low-density a-InGaZnO4 containing one V_O, ρ = 4.75 g cm⁻³, structure 1, 168 atoms per cell; HSE06 + transition-state theory with r2SCAN prefactors (remark: a learned potential made the glass; not checked against measurements); activation energy of the defect's diffusivity (charge +2, 100 to 400 °C): 1.57 eV; log10 of the diffusivity's Arrhenius prefactor in cm²/s (charge +2, 100 to 400 °C): -1.5